{"compound": "CsVSSe2", "space_group": "P-1", "system": "(100) surface, 10.9 Å film", "method": "PBEsol+DMFT", "largest persistent d-electron local moment in the paramagnet [μ_B]": 1.277, "largest instantaneous d-shell magnetic moment [μ_B]": 2.079}